{"formula": "(101) surface of α-cristobalite SiO2 with 4.9 Q³ silanols/nm²", "case": "band of the O-H stretch of OH bonded to Hf (the highest in wavenumber of 3 such; one mode per cell) at the reacting site after the step O-Hf(C5H5)(OH)2* + H2O → O-Hf(OH)3* + CpH (earlier: HfCp(NMe2)3 binds at O-H and loses NMe2 as HNMe2, then H2O replaces the grafted group's NMe2 with OH, releasing HNMe2 (twice)), 1.6 nm² cell", "xc": "r2SCAN+rVV10", "remark": "such values missed their lab check in r2SCAN+rVV10; the product may have lower forms", "harmonic frequency [cm⁻¹]": 3940, "0→1 transition wavenumber (Morse oscillator estimate) [cm⁻¹]": 3754, "harmonic wavenumber ν̃ of the deuterated analogue (D instead of H) [cm⁻¹]": 2873}